Computed values

formula & case & theory & remark & result \\
\hline
amorphous Ta2O5 with 4.7 OH per nm², carrying the product of Ru(chd)(CO)3 → Ru(chd)(CO)2* + CO & reaction Ru(chd)(CO)2* + H2 → Ru(chd)(CO)2(H2) (which leaves the surface), 1.27 nm² cell & r2SCAN+rVV10 & one patch of a glass that a learned potential made; the precursor's own reaction is doubtful; the saddle may be that of another motion; the slab has a lower form & Bader net atomic charge of the reacting O at the saddle point -1.22 e; Bader net atomic charge of the reacting Ru at the saddle point 0.79 e \\
TiN (100), bare & reaction C3H7O* + H2 → iPrOH + H* at a full inhibitor layer of isopropanol (bound by iPrOH → C3H7O* + ½ H2; 5.0 per nm²), simulation cell cross-section 1.78 nm² & r2SCAN+rVV10 & the reference surface relaxed to a lower form & Bader net atomic charge of the reacting O at the saddle point -1.17 e \\
a-SiO$_2$ slab with 4.1 surface OH per nm² & reaction O-[C3H9Si]* + Co(iPr-amd)2 → O-Co(iPr-amd)* + [C3H9Si]iPr-amd (Co(iPr-amd)2 = bis(N,N'-diisopropylacetamidinato)cobalt) at a full inhibitor layer of (dimethylamino)trimethylsilane (bound by SiMe3(NMe2) + H* → SiC3H9* + C2H7N; 2.8 per nm²), less one molecule per cell,, simulation cell cross-section 1.45 nm² & r2SCAN+rVV10 & an unconfirmed saddle; one patch of a glass that a learned potential made; the slab has a lower form & Bader net atomic charge of the reacting O at the saddle point -1.62 e; Bader net atomic charge of the reacting Si at the saddle point 2.98 e; Bader net atomic charge of the reacting Co at the saddle point 1.23 e; Bader net atomic charge of the reacting N at the saddle point -1.30 e \\
OH-terminated disordered RuO$_2$ layer on Ru(0001) at 3.8 OH/nm², modelling native ruthenium oxide & reaction O-H* + Ru(EtCp)2 → O-Ru(EtCp)* + EtCpH (Ru(EtCp)2 = bis(ethylcyclopentadienyl)ruthenium) at a full inhibitor layer of pyridine (bound by pyridine → pyridine*; 1.9 per nm²), simulation cell cross-section 1.57 nm² & r2SCAN+rVV10 & an unconfirmed saddle; one patch of a glass that a learned potential made; the reference layer relaxed to a lower form & Bader net atomic charge of the reacting O at the saddle point -1.02 e; Bader net atomic charge of the reacting H at the saddle point 0.40 e; Bader net atomic charge of the reacting Ru at the saddle point 0.96 e; Bader net atomic charge of the reacting C at the saddle point -0.16 e \\
amorphous Al$_2$O$_3$ surface with an OH density of 7.2 nm⁻² and chemisorbed O-Ru(EtCp)* formed when Ru(EtCp)(dmpd) reacts at O-H* and releases Hdmpd & reaction Ru(EtCp)* + H2 → RuH(EtCp)* + H* (with that H on an atom that held the fragment), simulation cell cross-section 1.11 nm² & r2SCAN+rVV10 & one patch of a glass that a learned potential made; the slab has a lower form & Bader net atomic charge of the reacting O at the saddle point -1.44 e; Bader net atomic charge of the reacting Ru at the saddle point 0.73 e \\
wurtzite CoO(0001) with 5.7 bridging OH per nm² (a model of cobalt's native oxide) & reaction [C4H9O3P]* + Ru(tmm)(CO)3 → [C4H9O3P]Ru(tmm)(CO)2* + CO (Ru(tmm)(CO)3 = tricarbonyl(trimethylenemethane)ruthenium) at a full inhibitor layer of butylphosphonic acid (bound by BuPO3H2 → PC4H10O3* + H*; 2.8 per nm²), less one molecule per cell,, 1.40 nm² cell & r2SCAN+rVV10 & an unconfirmed saddle & Bader net atomic charge of the reacting O at the saddle point -1.53 e; Bader net atomic charge of the reacting Ru at the saddle point 0.91 e; Bader net atomic charge of the reacting C at the saddle point 1.13 e \\
a-HfO$_2$ slab with 6.7 surface OH per nm² & reaction O-[C5H10F3Si]* + Hf(NMe2)4 → O-Hf(NMe2)3* + [C5H10F3Si]NMe2 (Hf(NMe2)4 = tetrakis(dimethylamido)hafnium) at a full inhibitor layer of (dimethylamino)dimethyl(3,3,3-trifluoropropyl)silane (bound by SiMe2(C2H4CF3)(NMe2) + H* → SiC5H10F3* + C2H7N; 1.7 per nm²), less one molecule per cell,, simulation cell cross-section 1.19 nm² & r2SCAN+rVV10 & an unconfirmed saddle; one patch of a glass that a learned potential made & Bader net atomic charge of the reacting O at the saddle point -1.33 e; Bader net atomic charge of the reacting Si at the saddle point 2.93 e; Bader net atomic charge of the reacting Hf at the saddle point 2.49 e; Bader net atomic charge of the reacting N at the saddle point -1.42 e \\
hydroxylated wz-ZnO(0001) slab with a bridging OH surface density of 5.6 nm⁻² & reaction Ru(dmbd)(CO)3 → RuC9H10O3* (in which the surface's O-H bond parts; Ru(dmbd)(CO)3 = tricarbonyl(2,3-dimethylbutadiene)ruthenium), simulation cell cross-section 1.08 nm² & r2SCAN+rVV10 & the polar slab has an unscreened field & Bader net atomic charge of the reacting O at the saddle point -1.16 e; Bader net atomic charge of the reacting H at the saddle point 0.59 e; Bader net atomic charge of the reacting C at the saddle point 1.07 e \\
amorphous MoO3 with 4.1 OH per nm² (a model of molybdenum's native oxide) & reaction O-[C6H11]* + Ru(EtCp)2 → O-Ru(EtCp)* + [C6H11]EtCp (Ru(EtCp)2 = bis(ethylcyclopentadienyl)ruthenium) at a full inhibitor layer of 3-hexyne (bound by hexyne + H* → C6H11*; 2.7 per nm²), less one molecule per cell,, 1.46 nm² cell & r2SCAN+rVV10 & one patch of a glass that a learned potential made & Bader net atomic charge of the reacting O at the saddle point -1.12 e; Bader net atomic charge of the reacting Ru at the saddle point 0.83 e \\